First-principles data

Formula  Symmetry  Theory  Result
RuHBr4  C2/c  r2SCAN+rVV10  in-plane electron mass 18 m_0; electron density-of-states effective mass 11 m_0; electron effective density of states (Nc) at 300 K 8.8e+20 cm⁻³; CB1–CB2 separation within the CBM spin channel 0.00 eV; hole effective mass m_p* 6.3 m_0; effective mass of holes within the layers 4.3 m_0
C12H16Br2N2Na2O7S2  #5  r2SCAN+rVV10  in-plane electron mass 10 m_0; electron density-of-states effective mass 12 m_0; electron effective density of states (Nc) at 300 K 1e+21 cm⁻³; energy of the next conduction band above the lowest one 0.00 eV; hole effective mass m_p* 39 m_0; effective mass of holes within the layers 28 m_0
SrSb2F10  #9  r2SCAN+rVV10  in-plane electron mass 1.5 m_0; electron density-of-states effective mass 1.6 m_0; electron effective density of states (Nc) at 300 K 5.1e+19 cm⁻³; energy of the next conduction band above the lowest one 0.16 eV; hole effective mass m_p* 8.5 m_0; effective mass of holes within the layers 5.7 m_0
CrNpCl6  #12  r2SCAN+U+rVV10  in-plane electron mass 0.30 m_0; electron density-of-states effective mass 1.8 m_0; electron effective density of states (Nc) at 300 K 6.1e+19 cm⁻³; CB1–CB2 separation within the CBM spin channel 0.57 eV; exchange splitting between the conduction band minima of the two spin channels 1.83 eV; hole effective mass m_p* 0.68 m_0